Simulation summary

Pd3Sn2S2 in I213 by AM05 -> density of states within about 0.4 eV of the Fermi level 0.354 states/eV per atom
tetragonal Br$_{5}$ClCs$_{2}$Ti in I4mm, (100) surface, slab thickness = 11.2 Å by DFT-LDA -> electron affinity 5.17 eV
trigonal MgS$_{2}$Te$_{2}$Zn$_{3}$ in P3m1, neutral Te vacancy (site 1 of 4), 48-atom cell, μ$_{i}$ = μ$_{i}$(pure element) by GGA-PBEsol -> formation energy 2.80 eV
cubic AlCrFeW in F$\bar{4}$3m by r2SCAN+rVV10 -> density of states within about 0.4 eV of the Fermi level 0.679 states/eV per atom, spin polarisation near the Fermi level -87.69 %, largest spin moment on one atom 0.965 μB
tetragonal MoSi$_{2}$Ti$_{2}$ in P4/mbm by r2SCAN meta-GGA -> density of states within about 0.4 eV of the Fermi level 0.454 states/eV per atom
rhombohedral As$_{2}$GaIn in R$\bar{3}$m, (11$\bar{2}$0) surface, slab thickness = 9.6 Å by SG4 -> density of states within about 0.2 eV of the Fermi level 0.222 states/eV per atom
tetragonal AgNiSc$_{2}$ in P4/mmm by HSE06 hybrid DFT -> density of states within about 0.2 eV of the Fermi level 0.582 states/eV per atom, mean Fermi velocity 6.207 10⁵ m/s
tetragonal Co$_{5}$Si in P4/mmm, (110) surface, slab thickness = 7.3 Å by r2SCAN meta-GGA (remark: doubtful: it includes the strain energy of another functional's geometry) -> surface energy 2.14 J/m2
hexagonal Au$_{2}$In$_{3}$ in P6$_{3}$/mmc, (0001) surface, slab thickness = 19.9 Å by mBEEF -> theoretical band gap 0.00 eV
Mg2CuNiGe2, (010) film, about 12 Å thick ({001} on the underlying tetragonal axes) by r2SCAN meta-GGA -> work function 3.66 eV
orthorhombic CoMoP in Pnma, (100) surface, slab thickness = 5.7 Å by HSE06 hybrid DFT (remark: doubtful: it includes the strain energy of another functional's geometry) -> surface energy 3.24 J/m2
monoclinic NiS$_{4}$V$_{2}$ in C2/m, (001) surface, slab thickness = 15.6 Å by vdW-DF2 -> density of states within about 0.2 eV of the Fermi level 0.778 states/eV per atom
IrSF in P3m1, sheet, 4 layers by MS2 (remark: doubtful) -> electron affinity 3.87 eV
Ca2MgS3 in Immm by PET-OMat-S+D3(BJ) (machine-learned potential) -> bulk modulus 66 GPa
monoclinic Br$_{6}$Ca$_{2}$Mn in C2/m by rVV10 -> bulk modulus 19 GPa
tetragonal Cu$_{2}$Pt$_{9}$Ta in P4/mmm, substitutional Nb impurity at the Ta site, 1/4 substitution by rev-vdW-DF2 (remark: doubtful: it includes the strain energy of another functional's geometry) -> substitution energy 0.37 eV
tetragonal Cu$_{4}$Ni$_{4}$Pd in I4/mmm, (100) surface, slab thickness = 7.6 Å by PBEsol+DMFT -> largest lasting moment of a d shell in the paramagnet 0.629 μB, largest instantaneous moment of a d shell 1.027 μB, mass enhancement of the quasiparticles 2.538
monoclinic O$_{6}$Sr$_{2}$TiZr in C2/m, neutral antisite Ti on the Zr sublattice, 40-atom cell, μ$_{i}$ = μ$_{i}$(pure element) by r2SCAN meta-GGA -> formation energy 0.85 eV
tetragonal Al$_{3}$CuPt$_{4}$Sr$_{2}$ in P$\bar{4}$m2, neutral Al vacancy (4-fold site), 30-atom cell, μ$_{i}$ = μ$_{i}$(pure element) by WC (remark: doubtful: it includes the strain energy of another functional's geometry) -> formation energy 2.33 eV
trigonal C$_{5}$MoNbW$_{3}$ in P3m1, neutral C vacancy (site 3 of 5), 40-atom cell, μ$_{i}$ = μ$_{i}$(pure element) by SG4 (remark: doubtful: it includes the strain energy of another functional's geometry) -> formation energy 2.67 eV
trigonal Hf$_{4}$S$_{4}$Se$_{6}$Ti in P3m1, neutral S vacancy (site 1 of 4), 45-atom cell, μ$_{i}$ = μ$_{i}$(pure element) by r2SCAN+D3(BJ) -> formation energy 4.63 eV
tetragonal Cu$_{4}$RbSe$_{3}$ in P4/mmm, substitutional Zn impurity at the Cu site, 1/16 substitution by r2SCAN+SOC -> density of states within about 0.4 eV of the Fermi level 0.406 states/eV per atom
tetragonal Ag$_{3}$Al$_{4}$GaLa$_{2}$ in P$\bar{4}$m2, substitutional Ge impurity at the Ga site, 1/4 substitution by r2SCAN meta-GGA -> density of states within about 0.4 eV of the Fermi level 0.421 states/eV per atom
tetragonal CoPSrZn in P4/nmm, (101) surface, slab thickness = 3.5 Å by MACE-MPA-0 (machine-learned potential) -> surface energy 0.87 J/m2